DFT results

## SiH4 [I-43m]
vdW-DF-cx results
calculated electronic band gap: 6.95 eV

## orthorhombic PtNb$_{2}$W [Amm2, #38]
HSE06 hybrid DFT results
calculated electronic band gap: 0.00 eV